WC gives CdHe2SnF6 in Fm-3m a calculated band gap Eg of 3.94 eV.
As measured, unstrained Ta (Im-3m) has a band gap of 0 eV (a metal, no gap). r2SCAN meta-GGA gives alpha-tantalum (+2% uniaxial strain along [001]) a calculated band gap Eg of 0.00 eV.
DFT (PBEsol) gives Zn3Hg2MgS6 in P3m1 a calculated band gap Eg of 0.78 eV.
MGGAC predicts that HfSn3S3Se5 in P3m1 (+1.5% uniaxial strain along [11-20]) has a calculated band gap Eg of 1.27 eV.
HSE06 hybrid DFT predicts that TaCu3S2Te2 in Cmm2 (+3% uniaxial strain along [010], other dimensions held) has a calculated band gap Eg of 1.93 eV.
DFT (PBEsol) gives In6Ir in P4/mmm (-3% biaxial strain in the (001) plane, other dimensions held) a calculated band gap Eg of 0.00 eV.
vdW-DF-cx predicts that Ga2InBP4 in R3m has a calculated band gap Eg of 0.15 eV.
r2SCAN meta-GGA gives Fe5Ge in C2/m a calculated band gap Eg of 0.00 eV.
N12-SX predicts that LaCoAl5 in P4/mmm has a calculated band gap Eg of 0.00 eV.
r2SCANh gives ordered Ga0.5Al0.5P0.75Sb0.25 in P3m1 a calculated band gap Eg of 0.64 eV.
HSE06 hybrid DFT predicts that Ga2B4As3Sb3 in P3m1 (+2% biaxial strain in the (0001) plane) has a calculated band gap Eg of 0.70 eV.
DFT-LDA predicts that AuLaSO2 in P21 has a calculated band gap Eg of 1.06 eV.